monoclinic ZrO2, Al-on-Zr substitution next to a Sr-on-Zr substitution (Al_{Zr}–Sr_{Zr}); hybrid DFT (HSE06) (remark: the host may rearrange around Al_Zr–Sr_Zr(-1)); metastable E(−2/−1) - E_VBM 2.11 eV; metastable E_CBM - E(−2/−1) 3.09 eV
HfZrO4 [Pc], Ta on Hf's site, an ordered alloy; DFT (r2SCAN); metastable E(−2/−1) - E_VBM 4.44 eV